Q: What does DFT (PBEsol) give for Pb substituting for In in InSb in I-4m2 (under +1.5% of biaxial strain in the (001) plane, 25% Pb)?
A: The lattice parameter a is 4.662 Å, the average bond length at the dopant site (4 nearest neighbors) is 2.975 Å and the relative change in mean atomic volume is 3.689 %.

Task: estimate the DFT (PBE) result for a Co substitutional on Pd in PtPdSi in I-4m2, #119 (site fraction 1/8) (remark: doubtful: it includes the strain energy of another functional's geometry).
Answer: substitution energy E_sub 0.4 eV

Task: estimate the DFT (PBEsol) result for a Nb substitutional on Zr in ZrWC2 in R-3m, #166 (site fraction 1/7).
Answer: electronic density of states near the Fermi level (within about 0.4 eV) 0.318 states/eV per atom

Task: estimate the HSE06 hybrid DFT result for a (11-20) slab of GaAl4As3Sb2 in R3m, #160 (6.2 Å thick layer).
Answer: calculated E_gap 0.8 eV

Q: What does DFT (PBE) give for a (110) slab of stishovite (silica) (6.0 Å thick layer)?
A: The avg. NN distance r_NN is 1.710 Å, the vertical distance between the film's topmost and bottommost nuclei is 5.541 Å and the separation of the closest pair of atoms is 1.669 Å.

Q: What does DFT (PBEsol) give for a neutral Ga vacancy in GaAl in C2/m (36-atom cell)?
A: The avg. 1NN radial relaxation around the defect (+ outward, − inward) is -0.076 Å and the displacement d_max of the most displaced host atom is 0.167 Å.

Q: What does PBE+D3(BJ) give for a neutral interstitial F atom in ordered W0.5Mo0.5S2 in R3m, #160 (24-site supercell)?
A: The displacement d_max of the most displaced host atom is 0.221 Å.

Task: estimate the DFT (PBE) result for a (100) slab of yttrium niobate in P2_1, #4 (5.2 Å thick layer).
Answer: ionization potential 6.8 eV

Q: What does LAK give for the (010) surface of K2AgTaS4 in Fddd (10.1 Å film)?
A: The ionization potential is 5.3 eV.

Task: estimate the r2SCAN+rVV10 result for a Si substitutional on As in chalcopyrite zinc germanium arsenide (1-in-16 doping, with +3% equibiaxial strain parallel to (001)) (remark: doubtful: it includes the strain energy of another functional's geometry).
Answer: substitution energy E_sub 1.4 eV

Task: estimate the PET-OMat-S (machine-learned potential) result for a (11-20) slab of CoZn in P-6m2, #187 (6.4 Å thick layer).
Answer: surface energy σ 1.4 J/m2

Task: estimate the HSE06 hybrid DFT result for a sheet of Hf2SnS6.
Answer: ionization potential 7.2 eV

Task: estimate the PET-OMAD-S (machine-learned potential) result for Ga3PAs2 in Cm, #8.
Answer: enthalpy of formation -0.3 eV per atom

Q: What does SevenNet-0 (machine-learned potential) give for a (110) slab of YInN2 in P4/mmm, #123 (4.8 Å thick layer)?
A: The surface energy σ is 0.8 J/m2.

Task: estimate the DFT (PBEsol) result for ordered Sn0.25Si0.75 in R3m, #160.
Answer: lattice parameter a 4.035 Å, c-axis lattice parameter 19.86 Å, volumetric mass density 3.610 g cm⁻³, avg. NN distance r_NN 2.412 Å and d_min (non-H atoms only) 2.345 Å

Task: estimate the DFT (PBE) result for a neutral Mo vacancy in Cr3Si-type Mo3Al (32-site supercell).
Answer: avg. 1NN radial relaxation around the defect (+ outward, − inward) -0.008 Å and displacement d_max of the most displaced host atom 0.075 Å